First-principles data

| Crystal | Case | Functional | Remark | Result |
|---|---|---|---|---|
| an O vacancy with added N near the interface of amorphous ZrO2 on amorphous SiO2 | 0.3 Å into the amorphous ZrO2 from interface 1 | DFT-HSE06 | one site in one model; a metastable level; the defect moves or rebonds away from this site; includes a wider rearrangement of the stack; this method missed its lab check | +3/+2 trap level above the valence band edge of amorphous ZrO₂ 1.68 eV; +2/+1 trap level above the valence band edge of amorphous ZrO₂ 1.23 eV |
| O_i near the a-ZrO₂/a-Al₂O₃ interface | 2.7 Å into the amorphous ZrO2 from interface 1, bonded to 1 Al + 1 O at charge +2, bonded to 3 Al at charge -2 | TASK | one site in one model; a metastable level in HSE06; the glass itself may hold the carrier; includes a wider rearrangement of the stack; not converged with the cell's size; its depth differs with its charge; the same calculation in HSE06 missed its lab check | -1/-2 trap level above the valence band edge of amorphous ZrO₂ 0.87 eV |